Computed values

Compound  System  Method  Remark  log10(k/s⁻¹) from the adsorbed state at 250 °C
methylated amorphous SiO2 (a model of SiOCH), with 2.8 Si-CH3 and 1.4 OH per nm², carrying the product of Ru(chd)(CO)3 → Ru(chd)(CO)2* + CO  reaction Ru(chd)(CO)2* + H2 → RuH(CO)2(chd·H)* (and then RuC8H10O2 leaves to the gas), 1.45 nm² cell, gas at 10 Pa  transition-state theory on ωB97M-V//r2SCAN+rVV10  not checked against measurements; one patch of a glass that a learned potential made; the slab may have a lower form  6.1